uncovered (111) face of copper, surface Cu atom (bonded to 9 Cu, and to Al of the adsorbate; level with the adsorbate-free surface's top heavy atom; one of 2 alike) beside the adsorbed product of the step AlMe2(OiPr) → AlMe(OiPr)* + Me*, coverage 1.14 × 10¹⁴ cm⁻² by r²SCAN+rVV10 (remark: the product may have lower forms) → d$_{min}$(Cu–Cu) 2.47 Å, upper end of the Cu–Cu bond-length range 2.57 Å, length of the Cu-Al bond to the adsorbed species 2.46 Å